DFT results

monoclinic Cu2CdSiTeSe3 (Cm) | r2SCAN | field gradient Vzz (Cu) 0.70 ×10²¹ V/m² | field gradient's asymmetry (Cu) 0.97 | quadrupole coupling size (Cu) 3.75 MHz | highest NQR line (Cu) 2.15 MHz | field gradient Vzz (Cd) 5.67 ×10²¹ V/m² | field gradient's asymmetry (Cd) 0.28
monoclinic NaYP4O12 (P2_1/c) | r2SCAN | mean Bader basin volume (Na) 8.9 Å³ | mean Bader basin volume (Y) 12.3 Å³ | mean Bader basin volume (P) 2.8 Å³ | mean Bader basin volume (O) 15.8 Å³
orthorhombic YZr4N6 (Cmcm) | r2SCAN | mean Bader charge (Y) 2.03 e | mean Bader charge (Zr) 2.24 e | mean Bader charge (N) -1.83 e
rhombohedral Tl3AsPo3 (R3m) | r2SCAN+rVV10 | mean Bader charge (Tl) 0.36 e | mean Bader charge (As) -0.18 e | mean Bader charge (Po) -0.30 e
tetragonal BaPtAgSn2 (P4/nmm) | r2SCAN | elastic constant (C11) 124 GPa | elastic constant (C12) 31.2 GPa | elastic constant (C13) 59.1 GPa | elastic constant (C33) 109 GPa | elastic constant (C44) 28.1 GPa | elastic constant (C66) 22.7 GPa
cubic Cs4OsH6 (Im-3m) | r2SCAN+rVV10 | magnetic moment 0.04 μB per atom
CoNi2Cu (R-3m) | r2SCAN | interband ε2 (3 eV) 13 | interband ε2 (5 eV) 4.1
hexagonal chromium nitride (CrN) (P6_3/mmc) | HSE06 | theoretical band gap 2.46 eV